Cd1 F6 He2 Sn1 in Fm-3m, #225 by DFT (PBEsol) → average volume per atom 14.8 Å3/atom
Br1 Cl2 Cs1 Sn1 in Cm, #8 by DFT (PBEsol) → d<sub>avg</sub> (Cl site to first-shell neighbours) 2.674 Å
As3 Ga4 N1 in Amm2, #38, keeping the Al<sub>4</sub>NAs<sub>3</sub> lattice by r2SCAN meta-GGA → minimum optical phonon frequency ω<sub>min</sub> at the Γ point (imaginary modes negative) 57.92 1/cm
Ge1 Hf1 O8 Pb2 in Cmm2, #35 by SevenNet-l3i5 (machine-learned potential) → average volume per atom 12.9 Å3/atom
Al3 As5 B2 in Imm2, #44, (100) plane strained biaxially by +3% by PET-MAD-S 1.6+D3(BJ) (machine-learned potential) → minimum optical phonon frequency ω<sub>min</sub> at the Γ point (imaginary modes negative) 86.72 1/cm
S1 Ti2 in P6<sub>3</sub>/mmc, #194, keeping the Hf<sub>2</sub>S lattice by HSE12 → average DOS within approximately ±0.2 eV of the Fermi level 0.454 states/eV per atom
Ge1 Nb1 Si5 Ti2 in C2, #5 by PET-MAD-S 1.6 (machine-learned potential) → average volume per atom 14.4 Å3/atom
Ag4 F1 H3 in I4/mmm, #139 by r2SCAN+SOC → average DOS within approximately ±0.2 eV of the Fermi level 0.046 states/eV per atom
ordered In<sub>0.25</sub>Ga<sub>0.75</sub>N in R3m, #160 by r2SCAN meta-GGA (remark: without LO-TO splitting) → top zone-centre optical mode 729 1/cm
Ca1 Li2 Si1 in F-43m, #216 by r2SCAN meta-GGA → calculated energy gap 0.48 eV
galena (lead sulfide), ε_[110] = +1%, uniaxial by HSE06 hybrid DFT → calculated energy gap 0.80 eV; vs observed: unstrained PbS (Fm-3m): band gap 0.41 eV (bulk)
beta-Ga2O3 in C2/m by HSE06 hybrid DFT → calculated energy gap 4.11 eV; vs observed: band gap 4.7 eV (β)
In1 Lu2 O6 Sn3 in C2/m, #12 by r2SCAN meta-GGA → calculated energy gap 0.00 eV
Au4 Mg1 Y1 in F-43m, #216 by PET-OMat-S (machine-learned potential) → formation energy from the elements -0.52 eV per atom
ordered AgBr<sub>0.2</sub>I<sub>0.8</sub> in I4/mmm, #139, (110) plane strained biaxially by +2% by r2SCAN meta-GGA → direction-averaged optical dielectric constant 6.088, n<sub>avg</sub> (long-wavelength limit, mean over directions) 2.467
Al1 Cu1 Ir1 Pt1 in F-43m, #216 by SCAN → average DOS within approximately ±0.2 eV of the Fermi level 0.324 states/eV per atom, mean carrier speed at the Fermi energy 6.966 10⁵ m/s